First-principles data

## 3C-SiC [F-43m], Cl on C's site, 3C polytype, charge +2, spin 1/2, about Td symmetry, nucleus: C with 4 Si at 1.88 to 1.89 Å, 5.25 Å from the atom with the most spin, mean of 4 alike
r2SCAN on HSE06 geometries results
remark: the cell is far too small for this state; in a test radical the isotropic part was over 25% off the all-electron value
isotropic ¹³C hyperfine coupling constant: 11.2 MHz
dipolar ¹³C hyperfine coupling constant T (A∥ = a_iso + 2T): 0.02 MHz

## C [Fd-3m, #227], vacancy, charge +1, spin 1/2, about C2v symmetry, nucleus: C with 4 C at 1.54 to 1.56 Å, 2.42 Å from the atom with the most spin, mean of 4 alike
DD-PBE0 on HSE06 geometries results
isotropic ¹³C hyperfine coupling constant: 23.5 MHz
dipolar ¹³C hyperfine coupling constant T (A∥ = a_iso + 2T): 3.67 MHz
N↑ − N↓ in the atom's Voronoi cell: 0.028 electrons

## Si, carbon–antimony complex (C(Si)–Sb(Si)), charge 0, spin 1/2, about C3v symmetry, nucleus: C with 3 Si at 1.94 Å and 1 Sb at 2.58 Å, part of the defect and with the most spin
HSE06 results
isotropic ¹³C hyperfine coupling constant: 180 MHz
dipolar ¹³C hyperfine coupling constant T (A∥ = a_iso + 2T): 26.0 MHz
N↑ − N↓ in the atom's Voronoi cell: 0.311 electrons
s contribution to the site's PAW-sphere spin magnetisation: 0.029 electrons
Np↑ − Np↓ in the atom's PAW sphere: 0.154 electrons